Simulation summary

DD-PBE0 on HSE06 geometries gives a substitutional vanadium impurity at the hafnium site in hafnon (HfSiO₄) (charge 0, spin 1/2, about D2d symmetry, nucleus: Hf with 8 O at 2.11 to 2.27 Å, 3.58 Å from the atom with the most spin, mean of 4 alike) an atomic spin population (Voronoi partitioning) of 0.000 electrons.
PBEsol on rescaled r²SCAN geometries gives a free-standing 3.08 nm thick (111) film of Rh (Fm3̄m) (slab of 14 atomic layers, ordered H adlayer (8 atoms/nm²) on the top surface) (remark: not checked against measurements) a surface binding energy per adsorbed H atom with respect to ½ H₂ (negative if favourable, not ZPE-corrected) of -0.71 eV.
HSE06 on r²SCAN geometries gives an extra Ti atom in porous organosilicate glass (SiCOH) with two methyl groups to three Si (ground-state site in each structural model, averaged over models) (remark: not checked against measurements; the glass is a bond-switching model) a double donor level (+/2+) above Ev of 3.32 eV and a donor level (0/+) above Ev of 4.29 eV.
DFT-r2SCAN gives N on O's site in HfO2 (Pca21) (on the O site with 3 Hf neighbours at a mean 2.10 Å, net spin 1 μB at charge +2 and 0 μB at charge +1, in a metastable form at charge +1) (remark: such barriers missed their lab check, and real ones can be far lower) a classical electron trapping barrier from configuration-coordinate potential energy curves, defect charge +2 before capture of 1.60 eV, a nonradiative electron capture barrier in the Marcus approximation, charge state +2 before capture of 1.32 eV and an Eb (Marcus), hole capture, q = +1 of 0.00 eV.
rev-vdW-DF2 predicts that the bond scission of adsorbed Al(CH₂CHCH₂)Cl₂ that gives AlCl₂* and CH₂CHCH₂* on the Al-terminated (100) surface of NiAl has an Al–C distance in the transition state, breaking bond of 2.62 Å, a magnitude of the imaginary vibrational wavenumber at the saddle point, slab kept rigid of 92 cm^-1, a Bader charge on the adsorbate in the transition state (net) of -2.61 e and a zero-point energy contribution to the forward activation barrier of -0.03 eV.
LAK on r²SCAN geometries gives an O atom (bonded to 4 Zn; 3.15 Å from the defect) at an O vacancy holding one H (charge -1; as H on metal; the missing O was bonded to 5 Zn; nearest metals Zn at 2.0 Å, Zn at 2.0 Å, Zn at 2.2 Å, Zn at 2.4 Å and Zn at 2.5 Å) in amorphous Ga-Zn oxide (Ga:Zn = 1:5) (remark: such values missed their lab check; a learned potential made the glass; it may ionize in a larger cell; metals trap two of the electrons, and in HSE06 such forms are almost never as stable as charge +1) a ¹⁷O NMR quadrupolar coupling parameter C_Q of -3.26 MHz.
DFT-r2SCAN gives a vacancy–fluorine defect pair (VO–FO) in corundum (Al₂O₃) (spin magnetic moments of 0 and 1 μB in charge states -1 and -2, respectively) (remark: a lower electronic state was found; the same atoms are lower as another defect; from an extrapolated curve; such barriers missed their lab check, and real ones can be far lower) a classical electron trapping barrier from configuration-coordinate potential energy curves, defect charge -1 before capture of 0.34 eV and a nonradiative electron capture barrier in the Marcus approximation, charge state -1 before capture of 0.34 eV.
DFT-HSE06 gives a vacant oxygen site near the boundary between the Al₂O₃ overlayer and arsenic-terminated GaAs(001) (2.2 Å inside the amorphous Al₂O₃ layer from interface 1, the top As-terminated (001) GaAs face, 4 Al neighbours bonded) (remark: one site in one model) a net spin polarization N↑ − N↓ in charge state +1 of 1 μB, a minimum Al–Al distance across the vacancy (q = +1) of 2.94 Å and a maximum Hirshfeld spin moment on a single atom (Al), charge state +1 of 0.46 μB.
rev-vdW-DF2 with spin-orbit coupling gives a bilayer of GaSe-type GaInS2 (S-In-Ga-S from the bottom) on GaSe-type GaInS2 (S-Ga-In-S from the bottom) in AbbA BccB stacking (stacking listed bottom to top, anions in uppercase) (remark: not checked against measurements) a VBM energy at 0.21 of the way from Γ to K, with the vacuum level above the slab set to zero of -6.082 eV, a layer-resolved VBM weight (layer 1, numbered bottom to top) of 50 %, a layer-resolved VBM weight (layer 2, numbered bottom to top) of 50 %, a CBM at Γ vs. vacuum (top surface) of -4.679 eV, a layer-resolved CBM weight (layer 1, numbered bottom to top) of 50 % and a layer-resolved CBM weight (layer 2, numbered bottom to top) of 50 %.
ωB97X-D3(BJ) predicts that gaseous Pt(OH)(dmap) (name: (1-dimethylamino-2-propoxo)(hydroxo)platinum) has a shortest centre–ligand Pt–O bond distance of 1.912 Å, a center-to-ligand d_max(Pt–O) of 1.939 Å, a r(Pt-N) of 2.086 Å, a smallest N–Pt–O valence angle of 82 °, a widest N–Pt–O angle of 162 ° and a θ(O–Pt–O) of 116 °.
DFT-HSE06 gives a sulfur–gold defect pair (SSi–AuSi) in diamond cubic Si (lowest-energy structure taken separately for each charge) (remark: a charge isn't stable at this strain) a thermodynamic transition level 0/-1 above the valence band edge for -2% biaxial strain on (001), in the most stable defect orientation of 0.964 eV and a thermodynamic transition level 0/-1 above the valence band edge for +2% biaxial strain on (001), in the most stable defect orientation of 0.916 eV.
r²SCAN+rVV10 on rescaled rev-vdW-DF2 geometries predicts that Sc substituting for one Ti atom at a depth of 4.0 Å in Al-terminated Al₃Ti(110) (remark: the same calculation in rev-vdW-DF2 missed its lab check on pure metals) has a substitution energy E_sub (Sc on the Ti site, elemental solid reference states) of 0.27 eV.
PBEsol ΔSCF on r²SCAN+rVV10 geometries predicts that a surface N atom (bonded to 2 Si, and to Al of the adsorbate; 0.4 Å below the adsorbate-free surface's top heavy atom; one of 3 alike) beside reacted AlEt3 (split into Al (on N) and 3 × C2H5 (on Si)) on adsorbate-free β-Si₃N₄(0001) (θ = 0.67 nm⁻²) (remark: its lab check passed, but had no case like this; the surface is metastable, as it has a lower form; other products may be lower) has a N 1s core-level binding energy (CLBE, from the surface's pre-adsorption vacuum level, aligned to one measured peak) of 402.60 eV and a XPS chemical shift of N 1s from the substrate component of -0.21 eV.
r²SCAN ΔSCF predicts that an O atom (neighbours Ga at 1.79 Å (which has 4 O), In at 2.04 Å (5 O), In at 2.27 Å (4 O); 3.27 Å from the defect) at an O vacancy (charge 0; the missing O was bonded to 2 In and 1 Ga; nearest metals In at 1.7 Å, In at 1.9 Å, Ga at 2.0 Å, In at 3.6 Å and In at 3.8 Å) in amorphous InGaO_x (In/Ga = 2/1) (remark: not checked against measurements; a learned potential made the glass) has a XPS chemical shift ΔEb of the O 1s level relative to its mean in the defect-free film of -0.53 eV.
r²SCAN ΔSCF on r²SCAN+rVV10 geometries predicts that a surface Al atom (bonded to 9 Al, and to Hf of the adsorbate; 0.1 Å above the adsorbate-free surface's top heavy atom; one of 2 alike) beside intact adsorbed Hf(NEtMe)4 on clean (111) surface of aluminum (θ = 0.69 nm⁻²) (remark: its lab check passed, but had no case like this) has an Al 2p3/2 binding energy (referenced to the Fermi level, calibrated to one measured line) of 72.46 eV, a XPS chemical shift of Al 2p3/2 from the substrate component of -0.19 eV, an Al 2p3/2 core-level shift excluding final-state screening, relative to the same line of the substrate of -0.14 eV and a relaxation contribution to the Al 2p3/2 chemical shift with respect to the substrate peak of -0.05 eV.
rev-vdW-DF2 gives MoBr adsorbed on Si-terminated Mo3Si(110) precovered with 17.7 Si per nm² (1.35 nm² cell) (remark: the surface itself rearranges; an adsorbed state may be short-lived; the search may have missed a lower arrangement of the layer) a d(Mo_ads–Si_surf), shortest of 2.50 Å, a shortest Mo(adsorbate)–Mo(surface) bond length of 3.38 Å and an internal Mo-Br bond length of the adsorbate of 2.47 Å.
PBEsol on r²SCAN geometries predicts that interstitially incorporated Ta in amorphous Ru₄₆W₂₈N₂₆ (initially placed in the largest voids and relaxed, averaged over sites) (remark: the same calculation in r2SCAN missed its lab check; a learned potential made the glass; some hops end in hardly any well; the glass settled further at some sites; single hops understate the barrier to diffusion) has a minimum migration energy for one hop of 1.39 eV and an insertion energy at the transition state of the easiest hop, with respect to bulk Ta of 0.51 eV.
DD-PBE0 on HSE06 geometries gives a substitutional ruthenium impurity at the titanium site (RuTi) in antiferrodistortive SrTiO₃ (charge 0, spin 1, about C1 symmetry, nucleus: Ru with 6 O at 1.90 to 2.01 Å, part of the defect and with the most spin) (remark: transition-metal guests' couplings missed their lab check; some of the distortion may be the host's own; the orbital term is left out, and may be large) a one third of the trace of the ¹⁰¹Ru hyperfine tensor of 68.9 MHz and a b(¹⁰¹Ru) [A∥ = a + 2b] of -17.2 MHz.
DFT-HSE06 gives an O vacancy near the SiO₂/Si(001) interface (model 2) (in the amorphous SiO₂, 5.2 Å away from interface 1) (remark: one site in one model; shallow levels aren't counted) a stable defect charge state q from VBM to CBM of Si of 0.00 e.
DFT-HSE06 gives a substitutional copper impurity at the yttrium site (CuY) in bixbyite Y₂O₃ (Y site type: 6 × O at mean 2.28 Å, spin polarization 1 μB at q = +1 and 2 μB at q = 0, metastable minimum used for q = +1) (remark: may be a broken-symmetry spin state; the host itself traps this carrier about as well) a donor level (0/+) above Ev of 0.53 eV and a donor level (0/+) below Ec of 5.13 eV.
ωB97X-D3(BJ) gives the transition state of the gas-phase abstraction Rh(EtCp)(CO)2 + O → Rh(cyclo[C(CH2CH2)CHCHCHCH])(CO)2 + OH (triplet PES) a modulus of the imaginary frequency ω‡ of 1761 cm^-1, a r_Rh–O (extra reactant–reactant bond) of 2.34 Å, a bond order (Mayer) of the additional Rh···O bonding interaction between the reactants of 0.61, a Hirshfeld group charge Q of the atoms originating from the first reactant of 0.38 e and a total spin population on the atoms of the first reactant of 1.12.
r²SCAN+rVV10 gives a shorted capacitor of polar (Pca21) Hf0.5Zr0.5O2 (001) between Ti-ended TiN(111) electrodes (8 cation planes thick, ordered alloy, rock-salt TiN strained to fit the film, abrupt single-domain model, polarization counted from cubic fluorite, with W in place of all the outermost cations and 1 O added for each outermost cation at its top interface, polarized away from the top interface, at the interface that the polarization points toward) (remark: not checked against measurements; the film became distorted at an interface; the film reconstructed here) an areal density of Zr(film)–Ti(electrode) contacts of 13.9 per nm², a length of the shortest contact between zirconium in the film and titanium in the electrode of 2.91 Å and an average Zr(film)–Ti(electrode) contact distance of 3.39 Å.
DFT-r2SCAN gives diffusion of the pair of substitutional Al and a vacancy on Co sites in bulk fluorite CoSi2 (remark: not checked against measurements; the defect's lowest form includes an antisite, and might come apart; a path might leave an antisite behind; may depend on the cell's width) a barrier to migration of 2.70 eV.
r²SCAN+rVV10 predicts that isolated Al(ads) on biaxially strained Mo(110) (ε = −3%, compressive) (remark: this method missed its lab check on metal adatoms) has an adatom adsorption energy, E_ads = E(slab+atom) − E(slab) − E(atom) of -4.123 eV.